Computed values

[rVV10] triclinic C10H8Cl2F2N2Pt [P-1, no. 2], at p = 1 GPa: minimum optical phonon frequency ω_min at the Γ point (imaginary modes negative) = 64.93 1/cm
[r2SCAN] YNb2Al4 [I4/mmm]: minimum optical phonon frequency ω_min at the Γ point (imaginary modes negative) = 135.7 1/cm